r²SCAN run on hexagonal Na2MoSe4 [P-62m, no. 189] finished: calculated band gap = 0.20 eV
WC run on monoclinic InAlO3 [Cm, no. 8] (remark: doubtful: it includes the strain energy of another functional's geometry) finished: formation energy = -2.20 eV/atom